NaRbK2OI2 (I4mm)
functional: DFT-PBEsol
lowest optical phonon at the zone centre (negative if imaginary): 23.41 cm⁻¹

SiGe (R3), at 2.5 GPa
functional: DFT (r2SCAN)
lattice constant a: 9.509 Å
lattice constant c: 5.822 Å
density: 4.401 g/cm³
mean distance to the nearest neighbour: 2.360 Å
shortest distance from Ge to its first shell of neighbours: 2.358 Å
longest distance from Ge to its first shell of neighbours: 2.460 Å

Al2BAs3 (P3m1), +2% biaxial strain in the (0001) plane
functional: hybrid DFT (HSE06)
theoretical band gap: 1.02 eV

SrHfO3 (Cmcm), +3% biaxial strain in the (001) plane
functional: r2SCAN-L
energy relative to the unstrained cell: 20.33 meV/atom
mean in-plane stress, positive in tension: 8.210 GPa